Calculated properties

| formula | space group | case | method | remark | result |
|---|---|---|---|---|---|
| As₃Ba₈H₄Sb | I4mm, no. 107 | - | r²SCAN | - | directionally averaged hole effective mass (harmonic mean) 0.431 m_0; formation energy referenced to the P4/nmm phases of Ba₂SbH and Ba₂AsH 6.396 meV per atom |
| Bi₃K₂Mg₄Rb₂Sb | I4mm, no. 107 | - | r2SCAN+rVV10 | doubtful | directionally averaged hole effective mass (harmonic mean) 0.470 m_0 |
| cadmium iodide (CdI₂) | P3̄m1, no. 164 | atomically thin sheet, 2-layer stack | mBEEF | - | directionally averaged hole effective mass (harmonic mean) 0.673 m_0 |
| lithium calcium antimonide (Li₄CaSb₂) | R3̄m, no. 166 | - | r2SCAN+rVV10 | - | directionally averaged hole effective mass (harmonic mean) 0.295 m_0 |
| BiSbSTeSe | Cm | - | SCAN | - | directionally averaged hole effective mass (harmonic mean) 0.851 m_0 |
| BiIO₂Ra | Cmcm, no. 63 | - | r²SCAN | - | directionally averaged hole effective mass (harmonic mean) 2.838 m_0; VRH shear modulus G 16.95 GPa; aggregate Young's modulus Y (VRH) 43.76 GPa; Poisson's ratio from the Hill-averaged bulk and shear moduli 0.291; polycrystalline P-wave velocity 2.808 km s⁻¹ |
| GaAl2B2N5 | Imm2 | - | TM | doubtful | directionally averaged hole effective mass (harmonic mean) 0.690 m_0 |
| BiSSbSe₂ | Pm, no. 6 | - | BEEF-vdW | doubtful | directionally averaged hole effective mass (harmonic mean) 0.721 m_0 |
| SrPb2B3P3O15 | C2 | - | r²SCAN | doubtful | directionally averaged hole effective mass (harmonic mean) 1.931 m_0 |
| GaNO₂Zn₂ | Cmc2₁, no. 36 | - | PBEsol | - | directionally averaged hole effective mass (harmonic mean) 0.568 m_0 |
| Mg₂S₃Se₂Te₅Zn₈ | Pm, no. 6 | - | PBEsol | - | directionally averaged hole effective mass (harmonic mean) 0.281 m_0; formation energy referenced to the R3m phases of MgZn₄SeTe₄ and MgZn₄SeS₄ 14.79 meV per atom |
| PbPo₂Sn | R3̄m, no. 166 | - | HSE06 | doubtful: the gap is so narrow that the bands may be inverted | directionally averaged hole effective mass (harmonic mean) 0.066 m_0 |
| MgHg2ZnSe4 | I-42m | - | PBEsol | doubtful: the gap is so narrow that the bands may be inverted | directionally averaged hole effective mass (harmonic mean) 0.082 m_0 |
| hafnium tin sulfide (Hf₃SnS₈) | P2/m, no. 10 | - | r2SCAN+D3(BJ) | - | directionally averaged hole effective mass (harmonic mean) 0.979 m_0 |
| Ag₆P₂S₇Te | Pm, no. 6 | - | r²SCAN | doubtful | directionally averaged hole effective mass (harmonic mean) 0.868 m_0 |
| CoTeBr | R3m | - | rVV10 | doubtful | directionally averaged hole effective mass (harmonic mean) 1.699 m_0 |
| SSeSn | Pc, no. 7 | - | TM | - | directionally averaged hole effective mass (harmonic mean) 0.541 m_0 |
| TaNbI6Br2 | C2 | - | r2SCAN+D3(BJ) | doubtful | directionally averaged hole effective mass (harmonic mean) 0.751 m_0 |
| AlAsGa₂Se₃ | Cm, no. 8 | - | r2SCAN+D3(BJ)-ATM | - | directionally averaged hole effective mass (harmonic mean) 0.738 m_0 |
| HfZr3S8 | P2/m | - | rVV10 | - | directionally averaged hole effective mass (harmonic mean) 0.704 m_0 |
| Mo₂SSe₂Te | Cm, no. 8 | atomically thin sheet, 4-layer stack | rVV10 | - | directionally averaged hole effective mass (harmonic mean) 0.986 m_0 |
| Mo₂S₇Se₃W₃ | Cm, no. 8 | atomically thin sheet, 2-layer stack | rVV10 | - | directionally averaged hole effective mass (harmonic mean) 1.134 m_0 |
| InGeO3 | P-31m | - | PBEsol | - | directionally averaged hole effective mass (harmonic mean) 0.805 m_0; VRH shear modulus G 43.41 GPa; aggregate Young's modulus Y (VRH) 114.8 GPa; elastic stiffness constant C11 206.6 GPa; elastic stiffness constant C12 84.20 GPa |
| calcium molybdenum oxide (CaMoO₄) | P4/nbm, no. 125 | - | HSE03 | doubtful | directionally averaged hole effective mass (harmonic mean) 1.886 m_0 |